Within ωB97M-V//ωB97X-D3(BJ), the gas-phase dissociation MoO2(acac)2⁻ → MoO(acac)2⁻ + O (acac: acetylacetonato) (remark: not checked against measurements; a ground state's spin is unsure) is found to have an E$_{diss}$ at 0 K of 6.07 eV.
the gas-phase dissociation BMeCl⁺ → BMe + Cl⁺ was studied in ωB97M-V//ωB97X-D3(BJ) (remark: not checked against measurements), where its E$_{diss}$ at 0 K equals 10.45 eV.
GaCl$_3$(NH$_3$)⁺ → Cl⁺ + GaCl$_2$(NH$_3$) in the gas phase was studied in ωB97M-V//ωB97X-D3(BJ) (remark: not checked against measurements), where its E$_{diss}$ at 0 K equals 7.21 eV.
the gas-phase dissociation GeF4(NHMe2)⁺ (in loosely held pieces) → GeF4⁺ + HNMe2 was studied in ωB97M-V//ωB97X-D3(BJ) (remark: not checked against measurements), where its E$_{diss}$ at 0 K equals 6.76 eV.